LAK on r2SCAN geometries run on InGaZnO4 in the amorphous phase, O atom (bonded to 1 In, 1 Ga and 2 Zn; 3.60 Å from the defect) at interstitial H (charge +1; as a hydroxyl; nearest metals In at 2.4 Å, Zn at 2.5 Å, Zn at 2.6 Å, In at 2.6 Å and Ga at 2.7 Å) (remark: such values missed their lab check; a learned potential made the glass) finished: ¹⁷O quadrupole coupling C_Q (eQV_zz/h) = 2.94 MHz